Relaxed structures from a DFT study of interstitial O near the interface of Al2O3 on Si(001)

They can include metastable forms and reference structures, such as a clean host or a free molecule. Learned potentials proposed many of the starting structures, and made any amorphous part.

A periodic cell (Al54H4O94Si104), relaxed in r2SCAN:
256
Lattice="10.8885 0 0 0 10.8885 0 0.0498 0.3116 31.9149" pbc="T T T"
O 4.023 7.109 0.014
Si 8.364 2.554 0.521
Si 0.301 5.245 0.515
Si 5.065 5.933 0.498
Si 5.934 10.494 0.48
Si 7.638 8.841 0.607
Si 10.679 0.446 0.661
Si 2.594 3.138 0.703
Si 3.064 8.26 0.688
Si 6.832 1.373 1.84
Si 1.472 6.936 1.802
Si 6.703 7.029 1.799
Si 9.421 9.765 1.839
Si 9.573 4.082 1.858
Si 1.42 1.525 1.964
Si 4.108 4.345 1.98
O 9.549 6.94 1.988
Si 4.278 9.708 2.003
Si 8.495 5.914 2.846
Si 10.58 7.991 2.875
Si 5.561 2.906 3.167
Si 2.777 0.107 3.266
Si 8.175 0.171 3.346
Si 0.007 2.828 3.333
Si 2.732 5.653 3.334
Si 5.501 8.295 3.376
Si 6.974 4.31 4.521
Si 1.313 9.548 4.515
Si 4.151 1.541 4.577
Si 1.37 4.25 4.648
Si 9.559 1.488 4.7
Si 4.113 6.962 4.698
Si 6.874 9.647 4.705
Si 9.539 6.961 4.8
Si 0.055 0.073 5.946
Si 5.549 5.587 5.938
Si 5.478 0.169 5.981
Si 2.772 2.873 5.957
Si 8.22 2.925 5.975
Si 2.709 8.321 5.975
Si 0.046 5.584 6.061
Si 8.201 8.329 6.107
Si 1.412 1.472 7.308
Si 6.852 1.535 7.337
Si 4.162 4.226 7.3
Si 4.096 9.681 7.33
Si 9.565 4.224 7.393
Si 6.831 6.927 7.392
Si 1.418 6.963 7.387
Si 9.608 9.688 7.39
Si 2.748 0.133 8.705
Si 8.232 0.171 8.704
Si 0.043 2.83 8.698
Si 5.488 2.89 8.693
Si 2.811 5.586 8.687
Si 8.213 5.59 8.742
Si 0.055 8.32 8.736
Si 5.46 8.313 8.704
Si 4.126 1.506 10.025
Si 1.425 4.212 10.021
Si 6.861 9.676 10.039
Si 9.576 1.502 10.11
Si 6.851 4.224 10.083
Si 4.139 6.937 10.09
Si 9.571 6.978 10.075
Si 1.398 9.672 10.107
Si 5.52 0.178 11.367
Si 2.755 2.839 11.387
Si 0.058 5.6 11.368
Si 2.759 8.287 11.435
Si 8.208 8.323 11.442
Si 0.03 0.129 11.489
Si 8.181 2.855 11.455
Si 5.541 5.608 11.456
Si 4.165 4.168 12.7
Si 9.55 4.285 12.715
Si 4.186 9.683 12.679
Si 1.409 1.513 12.813
Si 6.832 1.476 12.845
Si 1.384 6.921 12.791
Si 6.907 6.964 12.863
Si 9.519 9.675 12.863
Si 2.824 5.508 14.016
Si 10.847 2.933 14.065
Si 5.529 8.418 14.11
Si 2.855 10.984 14.067
Si 5.45 2.854 14.174
Si 8.279 5.569 14.233
Si 10.874 8.263 14.174
Si 8.149 0.139 14.288
Si 4.149 6.967 15.265
Si 1.444 4.183 15.373
Si 1.433 9.668 15.372
Si 9.498 1.652 15.529
Si 6.829 4.189 15.539
Si 4.098 1.464 15.567
Si 9.596 6.935 15.697
Si 6.763 9.675 15.73
Si 0.457 0.596 16.424
Si 2.158 2.275 16.581
Si 5.685 5.895 16.649
Si 2.671 8.133 16.621
Si 0.518 5.799 16.763
Si 7.969 8.091 17.039
Si 5.587 0.425 17.106
Si 7.952 2.723 17.051
O 1.573 7.011 17.167
O 6.849 6.892 17.298
O 6.96 1.379 17.516
H 0.139 0.303 17.849
H 4.886 5.347 17.762
O 3.599 8.72 17.793
O 2.203 2.35 18.242
O 0.427 5.031 18.206
O 8.516 8.746 18.404
O 8.287 3.35 18.477
O 5.186 0.371 18.742
Al 1.615 0.85 19.291
Al 1.064 3.627 19.252
O 1.51 10.026 19.273
Al 7.02 0.883 19.419
Al 3.744 8.267 19.453
O 8.782 0.609 19.604
O 2.508 4.671 19.584
O 5.447 7.624 19.584
O 0.341 2.051 19.675
O 5.43 4.701 19.819
Al 1.171 6.05 19.75
O 7.931 5.619 19.858
Al 8.65 9.634 19.939
Al 6.268 6.162 20.021
O 2.26 7.474 19.999
Al 7.633 3.781 20.15
O 10.701 7.209 20.09
O 6.584 2.297 20.317
O 6.909 10.16 20.322
Al 4.434 0.199 20.431
Al 0.868 8.783 20.354
O 2.89 1.044 20.519
Al 9.832 1.602 20.628
Al 3.914 4.428 20.566
O 0.285 4.683 20.574
Al 9.134 6.632 20.705
O 4.288 9.39 20.711
O 10.181 9.632 20.8
Al 6.034 8.699 20.981
O 8.093 8.109 21.09
O 9.077 3.135 21.161
O 4.14 3.035 21.62
O 6.111 6.635 21.772
O 5.235 0.729 21.928
O 10.624 0.932 22.039
O 6.935 4.062 22.049
O 3.417 5.502 21.99
Al 2.812 1.917 22.06
Al 5.856 2.5 22.066
Al 10.452 4.433 22.148
O 1.39 9.216 22.109
O 9.095 5.689 22.233
O 1.523 3.126 22.361
Al 10.651 10.037 22.515
Al 4.66 6.47 22.745
O 6.23 9.138 22.745
O 7.378 1.67 22.902
Al 8.218 8.445 22.895
Al 6.68 10.931 22.911
Al 8.334 3.121 22.972
Al 2.184 4.65 22.965
O 0.732 5.61 23.053
Al 7.233 5.577 23.098
O 10.008 8.306 23.176
O 8.366 10.22 23.248
O 2.183 0.904 23.337
O 3.992 7.964 23.265
O 10.077 3.168 23.448
Al 2.442 8.777 23.408
Al 0.429 1.802 23.517
Al 10.917 6.995 23.947
O 5.304 2.729 23.957
O 5.497 5.569 23.974
O 7.663 7.148 23.96
O 10.756 10.827 24.241
O 7.957 4.349 24.306
Al 4.995 9.18 24.28
O 3.008 4.113 24.403
O 5.754 10.83 24.506
O 1.477 7.85 24.572
Al 4.762 4.204 24.698
O 3.224 9.774 24.711
Al 9.143 10.487 24.838
Al 2.169 0.454 25.091
Al 5.091 1.426 25.087
O 1.051 2.061 25.296
O 10.253 6.166 25.351
Al 8.876 5.065 25.59
O 5.719 8.288 25.649
O 3.464 1.587 25.708
Al 7.409 7.679 25.652
O 8.561 9.05 25.698
Al 2.316 3.18 25.848
O 8.569 0.611 26.189
Al 2.008 8.438 26.2
O 7.728 6.096 26.448
O 1.449 10.222 26.425
O 4.491 4.349 26.474
O 1.856 4.941 26.489
O 5.895 2.033 26.55
O 9.885 4.223 26.797
O 3.478 7.442 26.76
Al 0.294 5.742 26.898
Al 3.382 5.706 27.053
Al 7.364 1.376 27.175
O 0.805 7.521 27.176
Al 5.193 8.111 27.421
Al 8.235 9.757 27.365
O 2.713 2.916 27.73
Al 4.726 2.871 27.656
O 7.264 8.29 27.679
Al 0.417 10.856 27.732
Al 9.689 2.977 27.979
O 9.946 9.719 27.957
O 7.977 2.655 28.166
Al 7.627 6.589 28.177
O 7.053 10.895 28.216
O 10.627 1.515 28.32
O 5.668 6.548 28.268
O 4.689 9.429 28.379
O 9.45 6.882 28.536
Al 10.653 8.128 28.483
O 4.423 1.36 28.726
O 0.536 5.218 28.661
O 3.32 5.281 28.838
Al 2.698 1.541 28.923
O 5.606 3.777 28.935
Al 1.916 4.191 28.922
O 1.804 10.933 28.92
Al 5.443 10.772 29.109
O 7.971 5.223 29.297
Al 5.007 5.397 29.406
Al 7.287 3.637 29.515
Al 9.833 5.399 29.613
O 9.924 3.511 29.664
O 1.658 2.671 29.902
O 0.588 8.569 29.88
Al 10.853 2.063 30.166
Al 1.407 9.94 30.369
O 5.62 11 30.83
O 0.394 0.419 31.02
O 5.516 5.526 31.03
O 7.531 3.148 31.134
H 8.083 8.793 31.123
O 10.353 5.96 31.162
O 2.618 9.641 31.509
H 3.473 2.791 31.569
O 9.779 1.979 31.835
O 1.558 4.5 31.909

A periodic cell (Al54H4O94Si104, charge +1, net moment 1 μB), relaxed in r2SCAN:
256
Lattice="10.8885 0 0 0 10.8885 0 0.0498 0.3116 31.9149" pbc="T T T"
O 1.505 4.261 0.019
Si 4.952 6.026 0.413
Si 0.266 5.272 0.532
Si 7.727 8.95 0.491
Si 5.968 10.542 0.451
Si 8.386 2.595 0.565
Si 10.701 0.439 0.659
Si 2.615 3.2 0.672
Si 2.946 8.276 0.695
Si 6.599 7.235 1.571
Si 6.851 1.387 1.846
Si 1.347 6.964 1.828
Si 1.5 1.511 1.906
Si 9.716 4.04 1.924
Si 9.478 9.708 1.861
Si 4.132 4.393 1.959
O 7.624 6.047 2.023
Si 4.316 9.661 1.95
Si 2.869 0.125 3.207
Si 5.523 2.881 3.157
Si 10.887 8.309 3.18
Si 8.202 0.152 3.329
Si 0.128 2.753 3.344
Si 8.411 5.375 3.288
Si 2.712 5.665 3.303
Si 5.547 8.311 3.366
Si 1.427 9.659 4.532
Si 4.172 1.532 4.576
Si 1.424 4.23 4.648
Si 6.886 4.167 4.608
Si 9.589 6.941 4.609
Si 9.596 1.469 4.681
Si 4.132 6.951 4.652
Si 6.905 9.652 4.704
Si 0.09 0.096 5.971
Si 5.508 0.16 5.987
Si 8.23 2.843 6.014
Si 2.802 2.859 5.974
Si 0.062 5.59 5.996
Si 5.515 5.558 5.954
Si 2.768 8.324 5.969
Si 8.252 8.274 6.024
Si 1.428 1.487 7.326
Si 4.161 4.215 7.326
Si 6.857 6.917 7.343
Si 1.435 6.951 7.346
Si 9.626 9.645 7.348
Si 4.127 9.679 7.332
Si 6.873 1.489 7.371
Si 9.583 4.229 7.35
Si 2.77 0.131 8.712
Si 8.256 0.119 8.708
Si 0.055 2.845 8.698
Si 5.505 2.872 8.707
Si 2.805 5.575 8.693
Si 8.223 5.578 8.72
Si 0.078 8.303 8.719
Si 5.494 8.3 8.692
Si 4.138 1.5 10.034
Si 1.423 4.218 10.032
Si 6.881 9.65 10.045
Si 9.588 1.491 10.09
Si 6.868 4.216 10.073
Si 4.153 6.93 10.071
Si 9.584 6.965 10.054
Si 1.412 9.663 10.092
Si 5.535 0.165 11.374
Si 2.762 2.836 11.397
Si 0.059 5.595 11.38
Si 2.777 8.282 11.433
Si 0.043 0.124 11.484
Si 8.193 2.843 11.454
Si 5.549 5.598 11.455
Si 8.227 8.304 11.451
Si 4.175 4.163 12.702
Si 9.553 4.278 12.715
Si 4.194 9.678 12.679
Si 1.414 1.507 12.809
Si 6.838 1.472 12.841
Si 1.39 6.922 12.784
Si 6.916 6.95 12.858
Si 9.529 9.674 12.856
Si 2.828 5.507 14.027
Si 10.849 2.925 14.075
Si 5.539 8.414 14.118
Si 2.864 10.981 14.075
Si 5.456 2.849 14.19
Si 8.282 5.555 14.244
Si 10.884 8.262 14.178
Si 8.154 11.023 14.293
Si 4.163 6.958 15.262
Si 1.451 4.172 15.373
Si 1.437 9.668 15.369
Si 9.498 1.645 15.531
Si 6.837 4.183 15.545
Si 4.1 1.462 15.572
Si 9.601 6.932 15.686
Si 6.767 9.678 15.73
Si 0.452 0.583 16.439
Si 2.155 2.267 16.599
Si 2.68 8.133 16.627
Si 5.688 5.891 16.664
Si 0.523 5.796 16.767
Si 7.975 8.09 17.047
Si 5.584 0.427 17.127
Si 7.955 2.716 17.07
O 1.58 7.008 17.143
O 6.854 6.894 17.288
O 6.956 1.38 17.523
H 4.893 5.342 17.777
O 3.606 8.718 17.795
H 0.117 0.281 17.856
O 0.427 5.032 18.203
O 2.203 2.348 18.253
O 8.526 8.749 18.401
O 8.298 3.352 18.485
O 5.174 0.375 18.751
Al 1.611 0.851 19.31
Al 1.045 3.631 19.269
O 1.509 10.028 19.267
Al 7.015 0.881 19.442
Al 3.747 8.263 19.46
O 8.776 0.61 19.609
O 2.488 4.671 19.603
O 5.451 7.623 19.581
O 0.33 2.049 19.672
O 5.405 4.712 19.819
Al 1.163 6.053 19.773
O 7.924 5.618 19.865
Al 8.648 9.631 19.946
Al 6.261 6.159 20.041
O 2.256 7.476 19.992
O 10.697 7.216 20.095
Al 7.643 3.782 20.168
O 6.581 2.307 20.318
O 6.906 10.152 20.314
Al 0.866 8.789 20.358
Al 4.421 11.086 20.448
O 2.879 1.045 20.536
Al 9.828 1.598 20.638
Al 3.9 4.434 20.581
O 0.25 4.691 20.569
Al 9.134 6.625 20.718
O 4.286 9.387 20.716
O 10.181 9.64 20.8
Al 6.033 8.696 20.988
O 8.094 8.109 21.093
O 9.076 3.131 21.174
O 4.131 3.038 21.628
O 6.103 6.646 21.781
O 5.242 0.731 21.927
O 10.627 0.935 22.042
O 3.411 5.511 21.999
Al 2.789 1.937 22.068
Al 5.849 2.506 22.073
O 6.931 4.068 22.051
O 1.388 9.225 22.11
Al 10.457 4.425 22.161
O 9.091 5.684 22.244
O 1.506 3.154 22.349
Al 10.644 10.039 22.52
O 6.227 9.144 22.748
Al 4.655 6.478 22.757
O 7.373 1.676 22.908
Al 8.212 8.451 22.899
Al 6.678 10.937 22.919
Al 8.329 3.125 22.984
Al 2.179 4.663 22.976
O 0.726 5.622 23.052
Al 7.229 5.581 23.108
O 10.003 8.313 23.176
O 8.363 10.226 23.247
O 2.168 0.929 23.348
O 3.986 7.972 23.271
Al 2.437 8.786 23.413
Al 0.409 1.789 23.542
O 10.071 3.165 23.465
O 5.298 2.735 23.959
O 5.491 5.572 23.981
Al 10.909 7.003 23.951
O 7.659 7.154 23.964
O 10.742 10.839 24.245
O 7.947 4.351 24.314
Al 4.988 9.191 24.281
O 2.997 4.117 24.411
O 5.755 10.838 24.512
O 1.468 7.862 24.576
Al 4.754 4.207 24.703
O 3.222 9.794 24.7
Al 9.13 10.5 24.843
Al 2.175 0.462 25.099
Al 5.091 1.434 25.093
O 1.042 2.057 25.316
O 10.246 6.169 25.352
Al 8.866 5.074 25.593
O 5.71 8.298 25.649
O 3.465 1.598 25.716
Al 7.4 7.69 25.655
O 8.551 9.062 25.702
Al 2.305 3.184 25.856
O 8.569 0.626 26.196
Al 1.986 8.442 26.208
O 7.723 6.108 26.449
O 1.443 10.227 26.424
O 4.476 4.352 26.478
O 1.834 4.942 26.5
O 5.895 2.046 26.554
O 9.866 4.237 26.81
O 3.461 7.452 26.753
Al 0.275 5.748 26.908
Al 3.364 5.715 27.042
Al 7.362 1.389 27.182
O 0.785 7.526 27.182
Al 5.177 8.119 27.414
Al 8.227 9.764 27.37
O 2.695 2.921 27.734
Al 4.717 2.873 27.657
O 7.253 8.3 27.683
Al 0.402 10.879 27.717
Al 9.67 2.995 27.994
O 9.941 9.733 27.967
O 7.963 2.655 28.198
O 5.654 6.549 28.239
Al 7.614 6.599 28.176
O 7.041 10.9 28.211
O 10.617 1.536 28.321
O 4.675 9.427 28.389
Al 10.642 8.138 28.491
O 9.431 6.899 28.556
O 4.404 1.364 28.721
O 0.512 5.231 28.677
O 3.3 5.29 28.822
Al 2.681 1.553 28.928
O 5.595 3.774 28.948
Al 1.897 4.201 28.908
O 1.785 10.945 28.916
Al 5.431 10.781 29.093
O 7.952 5.233 29.299
Al 4.986 5.401 29.369
Al 7.276 3.647 29.544
Al 9.808 5.416 29.629
O 9.906 3.522 29.686
O 1.642 2.687 29.914
O 0.588 8.558 29.892
Al 10.838 2.074 30.165
Al 1.373 9.957 30.356
O 5.621 11.031 30.813
O 0.342 0.425 30.995
O 5.459 5.583 30.993
H 8.206 8.923 31.015
O 7.553 3.215 31.182
O 10.29 5.978 31.198
H 3.486 2.903 31.505
O 2.523 9.726 31.577
O 9.78 1.984 31.887
O 3.819 7.375 31.862

A periodic cell (Al54H4O94Si104, charge -1, net moment 1 μB), relaxed in r2SCAN:
256
Lattice="10.8885 0 0 0 10.8885 0 0.0498 0.3116 31.9149" pbc="T T T"
O 4.134 7.175 0.054
Si 8.361 2.596 0.53
Si 2.78 3.205 0.497
Si 5.155 5.972 0.522
Si 5.977 10.467 0.501
Si 10.707 0.518 0.66
Si 10.592 5.87 0.742
Si 3.103 8.294 0.669
Si 7.711 8.852 0.685
O 9.736 7.185 1.294
Si 6.843 1.385 1.839
Si 1.461 1.694 1.844
Si 1.572 6.918 1.799
Si 9.479 4.178 1.914
Si 6.797 7.04 1.871
Si 9.433 9.892 1.899
Si 4.157 4.364 1.958
Si 4.284 9.743 2
Si 10.525 7.965 2.609
Si 2.795 0.238 3.173
Si 5.513 2.869 3.163
Si 8.107 5.578 3.222
Si 0.02 2.909 3.276
Si 2.776 5.637 3.333
Si 8.165 0.239 3.396
Si 5.504 8.32 3.373
Si 9.525 6.966 4.53
Si 4.133 1.565 4.581
Si 6.802 4.226 4.599
Si 1.377 4.277 4.635
Si 1.442 9.768 4.565
Si 9.575 1.58 4.681
Si 4.114 6.99 4.693
Si 6.859 9.682 4.706
Si 0.01 5.655 5.949
Si 0.043 0.16 5.955
Si 5.466 0.191 5.985
Si 2.754 2.898 5.961
Si 8.192 2.935 6.001
Si 5.472 5.593 5.989
Si 8.239 8.312 5.988
Si 2.728 8.372 5.966
Si 1.403 1.524 7.331
Si 4.105 4.252 7.337
Si 9.562 4.291 7.344
Si 1.38 7 7.329
Si 6.853 6.954 7.34
Si 4.103 9.71 7.343
Si 9.589 9.693 7.332
Si 6.841 1.545 7.35
Si 2.741 0.161 8.707
Si 8.22 0.165 8.687
Si 0.024 2.891 8.685
Si 5.467 2.908 8.696
Si 2.754 5.623 8.682
Si 8.207 5.621 8.721
Si 5.479 8.329 8.685
Si 0.041 8.353 8.706
Si 4.113 1.529 10.034
Si 1.393 4.255 10.036
Si 6.858 9.687 10.044
Si 9.561 1.526 10.081
Si 6.842 4.25 10.065
Si 4.128 6.961 10.063
Si 9.563 7.008 10.058
Si 1.385 9.694 10.092
Si 5.511 0.194 11.368
Si 2.739 2.867 11.386
Si 8.165 2.871 11.439
Si 0.033 5.632 11.376
Si 5.527 5.627 11.439
Si 2.753 8.311 11.42
Si 8.203 8.338 11.444
Si 0.018 0.157 11.472
Si 4.162 4.187 12.697
Si 9.528 4.303 12.71
Si 4.174 9.701 12.678
Si 1.397 1.533 12.806
Si 6.821 1.496 12.842
Si 1.378 6.946 12.784
Si 6.895 6.977 12.857
Si 9.515 9.696 12.855
Si 2.818 5.527 14.006
Si 10.832 2.949 14.056
Si 5.52 8.432 14.105
Si 2.846 11.006 14.067
Si 5.443 2.87 14.181
Si 8.26 5.575 14.234
Si 10.874 8.288 14.169
Si 8.138 0.153 14.28
Si 4.146 6.975 15.26
Si 1.438 4.194 15.357
Si 1.434 9.683 15.377
Si 9.49 1.66 15.52
Si 4.091 1.48 15.578
Si 6.826 4.193 15.558
Si 9.592 6.947 15.678
Si 6.754 9.689 15.726
Si 0.448 0.609 16.419
Si 2.144 2.291 16.584
Si 2.674 8.142 16.62
Si 0.516 5.81 16.744
Si 5.678 5.905 16.653
Si 7.968 8.098 17.022
Si 5.581 0.433 17.119
Si 7.959 2.714 17.064
O 1.566 7.024 17.148
O 6.846 6.905 17.283
O 6.958 1.378 17.526
H 0.121 0.32 17.844
H 4.88 5.369 17.773
O 3.607 8.706 17.799
O 2.17 2.361 18.245
O 0.436 5.032 18.177
O 8.527 8.747 18.38
O 8.334 3.32 18.488
O 5.182 0.369 18.755
Al 1.606 0.849 19.289
Al 1.002 3.629 19.271
O 1.498 10.024 19.264
Al 7.019 0.854 19.438
Al 3.751 8.237 19.457
O 8.779 0.576 19.607
O 2.445 4.655 19.646
O 5.448 7.583 19.605
O 0.329 2.031 19.703
Al 1.147 6.049 19.748
O 5.36 4.698 19.824
O 7.927 5.565 19.874
Al 8.653 9.586 19.94
O 2.255 7.462 19.989
Al 6.262 6.112 20.058
O 10.695 7.219 20.075
Al 7.695 3.735 20.178
O 6.599 2.288 20.318
O 6.918 10.115 20.311
Al 0.866 8.777 20.351
O 2.869 1.041 20.528
O 0.148 4.722 20.518
Al 4.413 11.083 20.451
Al 3.873 4.409 20.604
Al 9.828 1.541 20.654
Al 9.17 6.544 20.723
O 4.286 9.378 20.701
O 10.182 9.618 20.8
Al 6.03 8.675 20.977
O 8.118 8.052 21.082
O 9.104 3.079 21.194
O 4.125 3.003 21.645
O 6.136 6.593 21.794
O 5.271 0.703 21.915
Al 2.71 1.967 22.041
O 3.432 5.494 22.02
O 10.591 0.883 22.074
Al 5.86 2.484 22.085
O 6.958 4.029 22.057
O 1.383 9.189 22.113
O 1.49 3.251 22.226
Al 10.537 4.352 22.167
O 9.118 5.622 22.264
Al 10.623 9.983 22.526
O 6.229 9.106 22.731
Al 4.694 6.432 22.772
O 7.41 1.634 22.9
Al 8.224 8.386 22.885
Al 6.702 10.9 22.892
Al 8.358 3.093 22.993
Al 2.208 4.659 23.008
Al 7.256 5.534 23.121
O 0.75 5.607 23.062
O 10.015 8.261 23.183
O 8.378 10.167 23.212
O 2.072 0.966 23.318
O 4.003 7.918 23.261
Al 2.452 8.726 23.394
O 10.103 3.106 23.494
Al 0.331 1.664 23.633
O 5.368 2.724 23.968
O 5.517 5.52 23.992
Al 10.922 6.963 23.979
O 7.66 7.116 23.973
O 7.987 4.314 24.332
Al 5 9.168 24.255
O 10.706 10.784 24.269
O 3.014 4.017 24.404
O 5.816 10.798 24.501
O 1.492 7.829 24.589
O 3.258 9.811 24.573
Al 4.766 4.171 24.738
Al 9.082 10.46 24.834
Al 2.214 0.403 25.059
Al 5.134 1.397 25.068
O 1.026 1.959 25.379
O 10.264 6.141 25.382
O 3.491 1.516 25.572
Al 8.882 5.063 25.619
O 5.673 8.255 25.642
Al 7.371 7.657 25.665
O 8.523 9.029 25.685
Al 2.307 3.104 25.885
O 8.533 0.6 26.171
Al 1.976 8.345 26.251
O 1.824 4.889 26.441
O 1.501 10.145 26.405
O 4.518 4.369 26.5
O 7.708 6.074 26.456
O 5.87 2.001 26.57
O 3.442 7.362 26.807
O 9.888 4.239 26.857
Al 0.318 5.668 26.959
Al 3.304 5.598 27.124
Al 7.343 1.351 27.188
O 0.773 7.468 27.21
Al 5.145 8.065 27.423
Al 8.225 9.733 27.361
O 2.85 2.78 27.605
Al 4.705 2.849 27.682
O 7.243 8.272 27.652
Al 0.444 10.841 27.683
O 9.957 9.703 27.909
Al 9.693 2.946 27.981
O 7.976 2.631 28.165
Al 7.594 6.578 28.184
O 7.055 10.864 28.226
O 10.602 1.473 28.307
O 5.672 6.543 28.313
O 4.677 9.401 28.376
Al 10.627 8.115 28.497
O 9.397 6.899 28.564
O 4.449 1.334 28.814
O 0.565 5.286 28.776
Al 2.706 1.585 28.885
O 3.307 5.251 28.913
O 1.799 10.955 28.902
O 5.6 3.763 28.96
Al 5.436 10.737 29.124
O 7.958 5.191 29.275
Al 5.007 5.382 29.439
Al 7.277 3.611 29.508
Al 9.79 5.39 29.59
O 9.933 3.496 29.654
Al 1.857 4.513 29.708
O 1.653 2.663 29.874
O 0.565 8.589 29.885
Al 10.871 2.041 30.116
Al 1.405 9.963 30.345
O 5.694 10.906 30.845
O 0.369 0.424 31.021
O 7.53 3.156 31.137
O 5.566 5.552 31.051
O 10.272 5.948 31.136
H 8.163 8.792 31.21
O 2.125 4.634 31.445
O 2.626 9.638 31.473
H 3.721 2.588 31.64
O 9.789 2.038 31.862
